(Bi, Na) co-doped SrZrO3 perovskite (1 Bi and 1 Na on Sr sites per 8 f.u.), lowest-energy config. found, stress σ = 0, s.g. P1 | r²SCAN+rVV10 (remark: not checked against measurements; functionals give different space groups) | ECoN(Bi): 5.2 | largest deviation of Bi from its ideal lattice site: 0.42 Å | ⟨Na–X⟩ bond length: 2.550 Å | shortest Na bond length: 2.380 Å | ECoN(Na): 4.9 | largest deviation of Na from its ideal lattice site: 0.14 Å